Computed values

[r2SCAN with hybrid band edges] Y2O3 on a Ge substrate (remark: a learned potential made the glass; this method failed its lab check): conduction band discontinuity (barrier for electrons) = 2.409 eV, valence band discontinuity (barrier for holes) = 2.436 eV
[r2SCAN+rVV10 with HSE06 band edges] Cmcm TiSi2 (021)/Fd-3m La2Hf2O7 (110) (remark: this method failed a lab check: a barrier's change between two metals on one substrate): E_c − E_F at the interface = 1.94 eV, E_F − E_v at the interface = 3.96 eV
[r2SCAN with HSE06 band edges] InAlP2 (110) contacted by HfPd3 (remark: this method failed its lab check): E_c − E_F at the interface = 0.90 eV, E_F − E_v at the interface = 1.34 eV
[r2SCAN with HSE06 band edges] Si (111) contacted by V3Si, with segregated Cl (remark: this method failed its lab check): E_c − E_F at the interface = 0.43 eV, E_F − E_v at the interface = 0.69 eV
[r2SCAN with HSE06 band edges] Ge (111) contacted by TaSn2 (remark: this method failed its lab check): E_c − E_F at the interface = 0.66 eV, E_F − E_v at the interface = 0.00 eV
[r2SCAN with HSE06 band edges] InAs (110) contacted by YS (remark: this method failed its lab check): E_c − E_F at the interface = -0.32 eV, E_F − E_v at the interface = 0.57 eV
[r2SCAN+rVV10 with HSE06 band edges] Pm-3m YMg (100)/Cmc21 SrBi2Ta2O9 (100) (remark: this method failed a lab check: a barrier's change between two metals on one substrate): E_c − E_F at the interface = 0.80 eV, E_F − E_v at the interface = 2.94 eV
[r2SCAN with HSE06 band edges] BAs (001) contacted by NiSi2 (remark: this method failed a lab check: a barrier's change between two contacts on one III–V crystal; this method failed a lab check: a barrier's change between two nitrides or other such compounds on Si or Ge): E_c − E_F at the interface = 1.40 eV, E_F − E_v at the interface = 0.36 eV
[r2SCAN with HSE06 band edges] ScPd on ZnO(0001) (remark: this method failed its lab check): E_c − E_F at the interface = -0.87 eV, E_F − E_v at the interface = 3.37 eV
[r2SCAN with HSE06 band edges] Si (110) contacted by FeCo2Si (remark: this method failed its lab check): E_c − E_F at the interface = 0.52 eV, E_F − E_v at the interface = 0.60 eV
[r2SCAN+rVV10 with HSE06 band edges] P21/m Pt6Si5(001) on P-6m2 InSe(0001) (remark: this method failed a lab check: a barrier's change between two metals on one substrate): E_c − E_F at the interface = -0.07 eV, E_F − E_v at the interface = 1.17 eV
[r2SCAN with HSE06 band edges] AlGaAs2 (110) contacted by LaPd5 (remark: this method failed its lab check): E_c − E_F at the interface = 0.99 eV, E_F − E_v at the interface = 0.75 eV
[r2SCAN with HSE06 band edges] Zr2Rh on H-terminated diamond(110) (remark: this method failed its lab check): E_c − E_F at the interface = 4.48 eV, E_F − E_v at the interface = 0.81 eV
[r2SCAN+rVV10 with HSE06 band edges] 1L-SnSe2 in contact with Sn (101) (remark: this method failed a lab check: a barrier's change between two contacts, against spectra): E_c − E_F at the interface = 0.053 eV, E_F − E_v at the interface = 1.382 eV
[r2SCAN+rVV10 with HSE06 band edges] Rh(001) on ZnWO4(010) (wolframite structure): E_c − E_F at the interface = 0.89 eV
[r2SCAN+rVV10 with HSE06 band edges] Im-3m Ir3Ge7(110) on P-4m2 InGaSb2(100) [zincblende (110)] (remark: this method failed a lab check: a barrier's change between two metals on one substrate): E_c − E_F at the interface = 0.14 eV, E_F − E_v at the interface = -0.03 eV